Computed values

NiAl (Pm-3m, cubic), step along [011] on the Al-terminated (100) surface, unreconstructed, one layer high, from the vicinal (5 -1 1) surface with terraces 10.1 Å wide, second lowest-energy edge termination in PBEsol at midway chemical potentials, whose least coordinated atom is Al with 6 neighbours, stoichiometric by r²SCAN+rVV10 on rescaled PBEsol geometries (remark: this method missed its lab check) → step energy per repeat unit along the edge 441 meV, step energy per unit length 109.2 meV/Å
RuAl (Pm-3m, cubic), step along [011] on the Al-terminated (100) surface, unreconstructed, one layer high, from the vicinal (3 -1 1) surface with terraces 6.3 Å wide, lowest-energy edge termination in PBEsol at midway chemical potentials, whose least coordinated atom is Al with 6 neighbours, stoichiometric by DFT (PBEsol) (remark: the same calculation in r2SCAN+rVV10 missed its lab check) → step energy per repeat unit along the edge 1358 meV, step energy per unit length 322.5 meV/Å